{"formula": "AgGe2Te3", "sg": "C2/m, No. 12", "case": "C2/m order", "xc": "r2SCAN", "E_form [eV/atom]": -0.03}
{"formula": "TiZnAl", "sg": "P6_3/mmc, No. 194", "case": "+2% uniaxial strain along [1-100], other dimensions held", "xc": "HSE06", "remark": "doubtful", "density of states N(E) averaged over approximately E_F ± 0.2 eV [states/eV per atom]": 0.206}
{"formula": "Ru3CoNiAl5", "sg": "P4mm, No. 99", "xc": "PET-OMat-S (machine-learned potential)", "lowest optical-branch frequency at the BZ center (negative for an imaginary mode) [1/cm]": 81.12}
{"formula": "KInBr3", "sg": "R3", "case": "on the lattice of KInCl3", "xc": "PBEsol", "harmonic mean of the directional hole effective masses [m_0]": 0.699}
{"formula": "Co3FeAl4", "sg": "P4/mmm, No. 123", "xc": "PBEsol+DMFT", "calculated bandgap energy [eV]": 0.00}
{"formula": "Ir7Co", "sg": "Fm-3m", "xc": "HSE06", "net spin moment [μB/atom]": 0.35}
{"formula": "CaLaAlSn", "sg": "Amm2, No. 38", "xc": "HSE06", "lowest optical-branch frequency at the BZ center (negative for an imaginary mode) [1/cm]": 106.4}
{"formula": "CuAsSe4", "sg": "C2/m, No. 12", "case": "+1.8% shear strain between [100] and [010]", "xc": "PET-OMAD-S (machine-learned potential)", "E_strained − E_unstrained [meV atom⁻¹]": -4.502, "τ_shear [GPa]": -0.367}